Computed values

formula	space group	theory	remark	result
FeB-type YNi	-	r2SCAN	-	superconducting temperature at other mu star (0.10) 0.34 K; superconducting temperature at other mu star (0.16) 0.00 K
hexagonal Zr3Cu4Si2	P-62m	r2SCAN	-	highest mode slope 3.9 cm-1/GPa; highest mode Gruneisen parameter 1.55; least Gruneisen parameter of modes from 50 cm-1 1.48; bulk modulus 150 GPa
NaH3Se2O6	P21/c	r2SCAN	has imaginary modes	most imaginary phonon frequency -736 cm-1; highest phonon frequency 2830 cm-1; highest longitudinal phonon frequency at gamma 2830 cm-1
orthorhombic Sb2Se3	-	r2SCAN+rVV10	-	vibrational free energy (50 K) 20 meV/atom; vibrational free energy (100 K) 13 meV/atom; vibrational free energy (200 K) -15 meV/atom; vibrational free energy (298 K) -54 meV/atom; vibrational free energy (600 K) -220 meV/atom; vibrational free energy (1000 K) -499 meV/atom